Compound	Case	Method	Remark	Result
α-quartz silica	P-for-Si substitution next to a missing Si atom, total magnetic moment 0 μB for q = -1 and 1 μB for q = -2	DD-r2SCAN	a lower electronic state was found; one charge is never the lowest (negative U); such values missed their lab check	Franck–Condon energy E<sub>FC</sub> in final charge state -1, from the ground-state geometry of initial charge state -2 5.08 eV; Franck–Condon energy E<sub>FC</sub> in final charge state -2, from the ground-state geometry of initial charge state -1 4.67 eV
baddeleyite-type hafnium oxide	La-for-Hf substitution, charge +2, spin 3/2, about C1 symmetry, nucleus: Hf with 7 O at 2.00 to 2.31 Å, 7.45 Å from the atom with the most spin	r2SCAN on HSE06 geometries	a lower, rearranged state exists	local spin population from Voronoi analysis -0.012 electrons
Ir(C2H4)2(acac) adsorbed on Ir(111) precovered with 2.5 acac per nm²	1.61 nm² cell, acac: acetylacetonate	rev-vdW-DF2	-	net Bader charge of the adsorbate 0.00 e; work function change upon adsorption, ΔΦ -0.16 eV; highest harmonic vibrational frequency of the adsorbate 3102 cm^-1
interstitial Zn near the interface of amorphous HfO2 on amorphous In3GaZn2O8	2.9 Å into the amorphous HfO2 from interface 2, bonded to 5 O at charge +2	HSE06	one site in one model; shallow levels aren't counted	q for E<sub>VBM</sub> ≤ E<sub>F</sub> ≤ E<sub>CBM</sub> in a-In<sub>3</sub>GaZn<sub>2</sub>O<sub>8</sub> 2 e
HI(ads) → H(ads) + I(ads) over Ru(0001) at 9.8 nm⁻² CO precoverage	lateral cell area: 1.02 nm²	rev-vdW-DF2	this method missed its lab check on clean surfaces' barriers; the clean surface's value is doubtful; the saddle is mainly another motion than the bond's breaking	transition-state destabilisation relative to the clean surface, both energies referenced to the gas (positive = less stable) 0.19 eV
amorphous In-Ga-Zn oxide (In:Ga:Zn = 2:1:1)	Ga atom (neighbours O at 1.84, 1.92, 1.92 and 2.13 Å; H at 1.70 Å; nearest metal Zn at 3.08 Å; 1.69 Å from the defect) at an O vacancy holding one H (charge 0; as H on metal; the missing O was bonded to 1 In, 1 Ga and 1 Zn; nearest metals Ga at 1.7 Å, Zn at 1.9 Å, In at 2.5 Å, In at 3.7 Å and In at 3.9 Å)	LAK on r2SCAN geometries	a learned potential made the glass; it may ionize in a larger cell; this form is never the stable one in HSE06	local s spin magnetization inside the PAW sphere 0.013 electrons; p component of the local spin magnetization in the PAW sphere 0.018 electrons; d spin density integrated over the atom's PAW sphere 0.003 electrons
α-alumina	C-for-O substitution next to Cu at an interstitial site, charge +1, spin 1, about C1 symmetry, nucleus: Al with 5 O at 1.83 to 2.03 Å and 1 C at 2.11 Å, 2.11 Å from the atom with the most spin	DD-PBE0 on HSE06 geometries	-	²⁷Al quadrupolar coupling constant -4.33 MHz; local spin population from Voronoi analysis 0.061 electrons
amorphous In-Ga-Zn oxide (In:Ga:Zn = 1:4:1)	O atom (bonded to 1 In and 2 Ga; 3.28 Å from the defect) at an O vacancy (charge 0; the missing O was bonded to 2 Ga and 1 Zn; nearest metals Ga at 1.6 Å, Zn at 1.7 Å, Ga at 2.2 Å, Ga at 2.6 Å and In at 3.3 Å)	r²SCAN	not checked against measurements; a learned potential made the glass; with the core hole its sign may differ	ΔE<sub>B</sub>(O 1s, initial state) with respect to the pristine-film O average -0.14 eV; O 1s binding energy shift without final-state effects, relative to the same atom in the absence of the defect -0.08 eV